Task: estimate the PBE0-D3(BJ)/SMD//B3LYP-D4 result for the process H₂O₂ + Si(OH)₃(AsH₂) → H₂O + Si(OH)₃(OAsH₂) in the aqueous phase (undissociated molecules at 1 mol/L in pure water, no explicit solvent) (remark: checked against only a few measurements).
Answer: free energy of reaction ΔGr (T = 25 °C) -377.6 kJ/mol